Computed values

Q: What does LAK on r2SCAN geometries give for an O atom (bonded to 1 In, 1 Ga and 2 Zn at 1.90 to 2.23 Å) in amorphous InGaZnO4 with a low mass density of 4.75 g cm⁻³ (defect-free, melt-quenched sample 2) (remark: such values missed their lab check; a learned potential made the glass)?
A: The ¹⁷O C_Q is 1.79 MHz.

Task: estimate the r2SCAN+rVV10//rev-vdW-DF2 result for adsorbed SiCl2 on Si-terminated CoSi2(111) (remark: the same calculation in rev-vdW-DF2 missed its lab check on binding energies).
Answer: free energy of adsorption with harmonic vibrational contributions at 200 °C and 10 Pa -1.43 eV, free energy of adsorption with harmonic vibrational contributions at 300 °C and 10 Pa -1.18 eV and free energy of adsorption with harmonic vibrational contributions at 400 °C and 10 Pa -0.92 eV

Q: What does r2SCAN on r2SCAN+rVV10 geometries give for a C atom (bonded to 2 H, C and S) of intact adsorbed HexSH on hydroxylated monoclinic HfO2(-111), with 2.3 terminal OH and 2.3 bridging OH per nm² (coverage 0.76 per nm²)?
A: The initial-state Bader charge of C (no core hole) is -0.04 e, the q_Bader(C) with the core hole (hole charge included) is -1.06 e and the core-hole-induced increase in the adsorbate's Bader electron count (overestimates CT) is 0.14.

Task: estimate the r2SCAN on r2SCAN+rVV10 geometries result for the reaction Si-N + NH3 → Si-NH2 + H-N of one molecule with one Si-N bond in amorphous Si3N4 (at one 1.74 Å bond picked as typical, with the attacked Si bonded to 4 N, and the leaving N to 3 Si at angles of 109° and 130° to the bond) (remark: barely checked against measurements; a learned potential made the glass; probably about 0.2 eV too low, to judge by coupled cluster on molecules; the attacked bond doesn't fully break; a higher saddle may lie on the way).
Answer: energy of the transition state with respect to the separated reactants (free molecule and glass) 3.03 eV